When the transformation of SiF₃(SiH₂F) plus H₂O into SiH₃F plus SiF₃(OH) under aqueous conditions (undissociated solutes at 1 mol L⁻¹ in pure water, no explicit solvent molecules) is calculated with ωB97M-V/C-PCM//B3LYP-D4 (remark: checked against only a few measurements), the ΔG at 25 °C is -141.2 kJ/mol.
We ran r²SCAN-D4/SMD//B3LYP-D4 on the aqueous reaction Br2 + Zn(OH)(TeH)(H2O)2 → TeHBr + ZnBr(OH)(H2O)2 (undissociated molecules at 1 mol/L in pure water, no explicit solvent) (remark: checked against only a few measurements) and found that its ΔG at 25 °C is -167.7 kJ/mol.
We ran ωB97M-V/C-PCM//B3LYP-D4 on the transformation of SiH₂(NH₂)₂ plus H₂O into SiH(OH)(NH₂)₂ plus H₂ under aqueous conditions (undissociated solutes at 1 mol L⁻¹ in pure water, no explicit solvent molecules) (remark: checked against only a few measurements) and found that its ΔG at 25 °C is -95.6 kJ/mol.
We ran PBE0-D3(BJ)/SMD//B3LYP-D4 on the transformation of HF plus Ge(OH)(GeH₃)₂(OGeH₃) into GeH₃(OH) plus GeF(OH)(GeH₃)₂ under aqueous conditions (undissociated solutes at 1 mol L⁻¹ in pure water, no explicit solvent molecules) (remark: checked against only a few measurements; the continuum hydrates HF too weakly) and found that its ΔG at 25 °C is -35.3 kJ/mol.
We ran r²SCAN-D4/SMD//B3LYP-D4 on the aqueous reaction H2O + Sn(OH)3(OSnF2(OH)) → SnF2(OH)2 + Sn(OH)4 (undissociated molecules at 1 mol/L in pure water, no explicit solvent) (remark: checked against only a few measurements) and found that its ΔG at 25 °C is -12.8 kJ/mol.
When the aqueous reaction H15FSi10 (SMILES F[Si]12[SiH2][SiH]3[SiH2][SiH]([SiH2][SiH]([SiH2]3)[SiH2]1)[SiH2]2) + HOCl → HCl + H15FOSi10 (SMILES F[Si]12O[SiH2][SiH]3[SiH2][SiH]([SiH2][SiH]([SiH2]3)[SiH2]1)[SiH2]2) (undissociated solutes at 1 mol L⁻¹ in pure water, no explicit solvent molecules) is calculated with DLPNO-CCSD(T)/CBS//B3LYP-D4 plus ωB97M-V/SMD solvation (remark: checked against only a few measurements), the ΔG at 25 °C is -415.3 kJ/mol.
We ran PBE0-D3(BJ)/SMD//B3LYP-D4 on the reaction H₃PO₄ + Hf(OH)₃(NHHf(OH)₃) → P(O)(OH)₂(OHf(OH)₃) + Hf(OH)₃(NH₂) in water (undissociated solutes at 1 mol L⁻¹ in pure water, no explicit solvent molecules) (remark: checked against only a few measurements) and found that its ΔG at 25 °C is -86.9 kJ/mol.
We ran ωB97M-V/C-PCM//B3LYP-D4 on the aqueous reaction S(O)2(OH)(OOH) + H16OSi10 (SMILES O[SiH]1[SiH]2[SiH2][SiH]3[SiH2][SiH]([SiH2]2)[SiH2][SiH]1[SiH2]3) → H2SO4 + H16O2Si10 (SMILES O[SiH]1O[SiH]2[SiH2][SiH]3[SiH2][SiH]([SiH2]2)[SiH2][SiH]1[SiH2]3) (undissociated solutes at 1 mol L⁻¹ in pure water, no explicit solvent molecules) (remark: checked against only a few measurements) and found that its ΔG at 25 °C is -522.6 kJ/mol.
When the process H₂O + ZrF₃(OSi(OH)₃) → Si(OH)₄ + ZrF₃(OH) in the aqueous phase (undissociated solutes at 1 mol L⁻¹ in pure water, no explicit solvent molecules) is calculated with ωB97M-V/C-PCM//B3LYP-D4 (remark: checked against only a few measurements), the ΔG at 25 °C is 1.3 kJ/mol.